formula  symmetry  system  theory  remark  result
CaIrIn4  Pmma, no. 51  hole transport  r2SCAN with spin–orbit coupling  The undoped crystal's own electrons and holes change the coefficient by 10 μV/K or more up to 10²¹ per cm³ at 300 K, up to 10²¹ at 600 K and up to 10²¹ at 900 K, and the second set's often at heavier doping and lower temperature too. Those values hang on the overlap, and on giving electrons and holes the same relaxation time. HSE06 gives these bands no gap  thermopower at 300 K for a doping level of 1e+18 cm⁻³ 1 μV K⁻¹; thermopower at 300 K for a doping level of 1e+19 cm⁻³ 1 μV K⁻¹; thermopower at 300 K for a doping level of 1e+20 cm⁻³ 1 μV K⁻¹; thermopower at 300 K for a doping level of 1e+21 cm⁻³ 0 μV K⁻¹
tetragonal K2SnCl6  -  negative charge carriers (e⁻)  r2SCAN with spin–orbit coupling  -  thermopower at 300 K for a doping level of 1e+21 cm⁻³ -21 μV K⁻¹
Sr3Rh8B6  Fmmm  holes  r2SCAN with spin–orbit coupling  The undoped crystal's own electrons and holes change the coefficient by 10 μV/K or more up to 10²¹ per cm³ at 300 K, up to 10²¹ at 600 K and up to 10²¹ at 900 K, and the second set's often at heavier doping and lower temperature too. Those values, of which some even have their sign reversed, hang on the overlap, and on giving electrons and holes the same relaxation time. r2SCAN can close a real gap  thermopower at 300 K for a doping level of 1e+18 cm⁻³ 3 μV K⁻¹; thermopower at 300 K for a doping level of 1e+19 cm⁻³ 3 μV K⁻¹; thermopower at 300 K for a doping level of 1e+21 cm⁻³ -2 μV K⁻¹
Bi2Te3  C2/m, no. 12  negative charge carriers (e⁻)  HSE06 with spin–orbit coupling  -  thermopower at 300 K for a doping level of 1e+21 cm⁻³ -18 μV K⁻¹